Simulation summary

r2SCAN meta-GGA predicts that ScHfRe3Al in P-3m1, no. 164 has an average energy of a set of vacancies of 3.47 eV. r2SCAN meta-GGA predicts that VRu3Ir2 in P1 has an average energy of a set of vacancies of 2.67 eV. DFT-LDA predicts that Zr4MoGe3 in I4/mcm, no. 140 has an average energy of a set of vacancies of 2.16 eV. r2SCAN meta-GGA predicts that Zr3Sn in Pm-3m, no. 221 has an average energy of a set of vacancies of 1.66 eV. r2SCAN meta-GGA gives Dy5Lu3Mg2Ir2 in F-43m, no. 216 an average energy of a set of vacancies of 1.95 eV. r2SCAN meta-GGA gives BaZnGe in P63/mmc, no. 194 an average energy of a set of vacancies of 1.71 eV. r2SCAN meta-GGA predicts that Sm2BiSb in R-3m, no. 166 has an average energy of a set of vacancies of 2.87 eV. r2SCAN meta-GGA gives Zr6GeSi in P-4 an average energy of a set of vacancies of 2.51 eV. r2SCAN meta-GGA predicts that cubic Laves phase YAl2 has an average energy of a set of vacancies of 1.80 eV. r2SCAN meta-GGA predicts that BaAg3Al2 in Cmcm has an average energy of a set of vacancies of 1.15 eV. r2SCAN meta-GGA predicts that MgAl4Sb5 in I-4, no. 82 has an average energy of a set of vacancies of 0.88 eV. r2SCAN meta-GGA gives ThPtGe in P63/mmc, no. 194 an average energy of a set of vacancies of 1.99 eV.